We ran r2SCAN+rVV10 on bis(cyclopentadienyl)ruthenium adsorbed on a full inhibitor layer of ethanol (bound by EtOH → C2H5O* + ½ H2; 5.7 per nm²), less one molecule per cell, on bare Ru(0001) (1.57 nm² cell) and found that its d_min(H_molecule–H_inhibitor) is 2.22 Å, its vertical distance of the precursor's Ru above the undisturbed layer's highest heavy atom is 2.5 Å and its Q_Bader(adsorbate) is 0.01 e.